DFT results

(101)-oriented tetragonal CrIr surface [P4/mmm], 4.3 Å thin film / PBEsol+DMFT / max. long-lived d moment (PM state) 0.467 μB / maximum equal-time d-shell moment 2.172 μB / quasiparticle mass enhancement 1.361